Computed values

[PBEsol] NH₂/NH-terminated β-Si₃N₄(0001) (6.0 NH₂ nm⁻², 6.0 NH nm⁻²), band of the bend of NH bonded to Hf and Si (one mode per cell) at the reacting site after the step N-H* + N-HfCl3* → (N)2HfCl2* + HCl (earlier: HfCl4 binds at N-H and loses Cl as HCl), simulation cell of 1.5 nm² (remark: such values missed their lab check in r2SCAN+rVV10; another conformer than in r2SCAN+rVV10; the product may have lower forms): wave number (harmonic) = 1018 1/cm
[r2SCAN+rVV10] clean Ge(100)-p(2×2) with buckled dimers, band of the Mo-O stretch of O bonded to Mo (one mode per cell) at the reacting site after the step MoO2Cl2 → MoO2Cl* + Cl*, simulation cell of 1.3 nm² (remark: the product may have lower forms): wave number (harmonic) = 983 1/cm
[r2SCAN+rVV10] clean Ir(111) surface, band of the rock of CH3 bonded to N (mixed with the antisymmetric deformation of CH3 bonded to N; the highest in wavenumber of 4 such; 3 modes per cell) at the reacting site after the step Hf(NMe2)4 → Hf(NMe2)3* + NMe2*, simulation cell of 1.0 nm² (remark: such values missed their lab check in r2SCAN+rVV10; the product may have lower forms): intensity-weighted harmonic frequency ΣI_iω_i/ΣI_i = 1267 1/cm
[rev-vdW-DF2] low-cristobalite SiO₂(101) (single-silanol coverage: 4.9 nm⁻²), band of the bend of OH bonded to Si (mixed with the bend of CH bonded to two C and Hf; Si-O stretch of O bonded to Hf and Si; the higher in wavenumber of 2 such; one mode per cell) at the reacting site after the step O-H* + Hf(MeCp)2Me(OMe) → O-Hf(MeCp)2(OMe)* + CH4, simulation cell of 1.6 nm² (remark: such values missed their lab check in r2SCAN+rVV10; the product may have lower forms): wave number (harmonic) = 1042 1/cm
[HSE06 at r2SCAN's lattice] wurtzite gallium(III) nitride, defect pair of F in an interstitial position and Ge replacing Ga, charge 0, Cs symmetry, local vibrational mode: the 2nd highest of 8 found about its light atoms (remark: further local modes may be missing): wave number within the harmonic approximation = 800 1/cm
[PBEsol] pristine Cu₂O(111), band of the Hf-Cl stretch of Cl bonded to Hf (mixed with the Cu-O stretch of O bonded to three Cu and Hf; one mode per cell) at the reacting site after the step HfCl4 → HfCl3* + Cl*, simulation cell of 1.2 nm² (remark: such values missed their lab check in r2SCAN+rVV10; another termination may be more stable; the product may have lower forms; less sure, as it couples to atoms that were held): wave number (harmonic) = 369 1/cm
[RPBE at r2SCAN's lattice] 3C-carborundum, defect pair of H in an interstitial position and a missing Si atom, 3C polytype, charge -1, C3v symmetry, local vibrational mode: the 2nd highest of 2, a bend or wag of H across its bond to C, 2-fold degenerate: wave number within the harmonic approximation = 1000 1/cm
[r2SCAN+rVV10] clean Ru(0001) surface, band of the symmetric N-C stretch of CH3 bonded to N (one mode per cell) at the reacting site before the step NMe2* → MeN=CH2* + H* (earlier: NMe2 is adsorbed alone), simulation cell of 1.0 nm² (remark: such values missed their lab check in r2SCAN+rVV10): wave number (harmonic) = 924 1/cm, harmonic frequency with H replaced by D = 804 1/cm
[r2SCAN+rVV10] bare Mo(110), band of the up-and-down vibration of H bonded to three Mo (mixed with the in-plane vibration of H bonded to three Mo; one mode per cell) at the reacting site after the step SiH4 → SiH3* + H*, 1.1 nm² cell (remark: such values missed their lab check in r2SCAN+rVV10; the product may have lower forms): wave number (harmonic) = 1227 1/cm, harmonic frequency with H replaced by D = 872 1/cm
[RPBE at r2SCAN's lattice] zircon-type hafnium orthosilicate, defect pair of Y replacing Hf and P replacing Si, charge 0, C2v symmetry, local vibrational mode: the only one (remark: its lab check passed, but had no case like this; may lie within the host's longitudinal optical band): wave number within the harmonic approximation = 1126 1/cm
[PBEsol] hydroxylated monoclinic HfO2(001), with 7.6 bridging OH per nm², band of the bend of OH bonded to two Hf (the highest in wavenumber of 5 such; 3 modes per cell) at the reacting site before the step O-H* + HfCl4 → O-HfCl3* + HCl, 1.1 nm² cell (remark: such values missed their lab check in r2SCAN+rVV10): intensity-weighted harmonic frequency ΣI_iω_i/ΣI_i = 1127 1/cm
[rev-vdW-DF2] otherwise H-covered Si(111), band of the twist of SiH2 bonded to Cl and Si (one mode per cell) at the reacting site after the step SiH2Cl2(g) → SiH2Cl* + Cl* (at two neighbouring top atoms (bare Si and bare Si)), 1.2 nm² cell (remark: the product may have lower forms): wave number (harmonic) = 664 1/cm
[PBEsol] amorphous InGaZnO₄ surface carrying 6.9 × 10¹⁴ OH/cm², band of the Si-H stretch of SiH2 bonded to N and O (the lower in wavenumber of 2 such; one mode per cell) at the reacting site before the step O-H* + O-SiH2(NEt2)* → (O)2SiH2* + HNEt2 (earlier: SiH2(NEt2)2 binds at O-H and loses NEt2 as HNEt2), simulation cell of 1.2 nm² (remark: such values missed their lab check in r2SCAN+rVV10; one small patch, and a learned potential made the glass): wave number (harmonic) = 2052 1/cm
[rev-vdW-DF2] bare Rh(111), band of the C-C stretch of CH bonded to two C and Rh (mixed with the bend of CH bonded to two C and Rh; skeletal bend at CH bonded to two C and Rh; the 3rd highest in wavenumber of 3 such; one mode per cell) at the reacting site after the step RuCp2 → Ru(C5H5)* + C5H5*, 1.0 nm² cell (remark: such values missed their lab check in r2SCAN+rVV10; the product may have lower forms): wave number (harmonic) = 911 1/cm
[r2SCAN] hexagonal lanthanum(III) oxide (#164), Si replacing La, charge -1, Cs symmetry, local vibrational mode: the 2nd highest of 2 (remark: its lab check passed, but had no case like this; the structure may be metastable in r2SCAN): wave number within the harmonic approximation = 667 1/cm, wavenumber ν̃ in the harmonic approximation (Si-30 replacing Si-28 on the defect's Si site) = 658 1/cm, harmonic wavenumber after ¹⁶O → ¹⁸O isotopic substitution of one oxygen atom 1.73 Å from the defect's silicon = 647 1/cm
[rev-vdW-DF2] Si₀.₅Ge₀.₅(100) surface with OH on the dimer Si and H on the dimer Ge, in a zigzag pattern along each row, band of the symmetric C-H stretch of CH3 bonded to Si (3 modes per cell) at the reacting site after the step O-H* + SiMe3(NMe2) → O-SiMe3* + HNMe2, simulation cell of 1.2 nm² (remark: one random arrangement of the alloy; the product may have lower forms): intensity-weighted harmonic frequency ΣI_iω_i/ΣI_i = 2922 1/cm
[RPBE at r2SCAN's lattice] ordered Hf₀.₅Zr₀.₅O₂ (#7), defect pair of Si replacing Hf and C replacing O, polar orthorhombic phase, Hf and Zr in alternate (001) planes, charge +2, at a 4-fold site of O, C1 symmetry, local vibrational mode: the 3rd highest of 3, shared by the defect's Si and C (remark: its lab check passed, but had no case like this; may lie within the host's longitudinal optical band): wave number within the harmonic approximation = 810 1/cm
[RPBE at r2SCAN's lattice] wurtzite zinc(II) oxide, defect pair of Na replacing Zn and N replacing O, charge +2, C1 symmetry, local vibrational mode: the highest of 2, mainly a stretch of O-N (remark: its lab check passed, but had no case like this): wave number within the harmonic approximation = 1401 1/cm
[RPBE at r2SCAN's lattice] MgO (Fm-3m), N on O's site next to N on O's site, charge +3, C2v symmetry, local vibrational mode: the 2nd highest of 2, an asymmetric Mg-N-Mg stretch (remark: its lab check passed, but had no case like this): wave number within the harmonic approximation = 787 1/cm
[PBEsol at r2SCAN's lattice] zinc-blende gallium(III) arsenide, defect pair of Be replacing Ga and an As-on-Ga antisite defect, charge +1, Cs symmetry, local vibrational mode: the highest of 3: harmonic vibrational frequency (64-site supercell, single k-point) = 511 1/cm